S substituting for As in In4P3As (Pmm2) (1 in 4) was studied in optPBE-vdW (remark: doubtful: it includes the strain energy of another functional's geometry), where its substitution energy equals -0.21 eV.

Within r²SCAN, a neutral Si vacancy (site 6 of 7) in Ti3WGeSi7 (P2) (36-atom cell) is found to have a mean outward shift of the defect site's first shell of neighbours of -0.032 Å and a largest shift of a host atom of 0.211 Å.

the IrNiO$_4$(001) surface (P2/c) (10.0 Å film) was studied in LDA, where its density of states within about 0.2 eV of the Fermi level equals 0.805 states/eV per atom, its spin polarisation near the Fermi level equals -6.08 % and its largest spin moment on one atom equals 0.445 μB.

Within r²SCAN, the (11-20) surface of La6Co2Pd (P-31m) (3.5 Å film) is found to have a surface energy of 0.81 J/m2.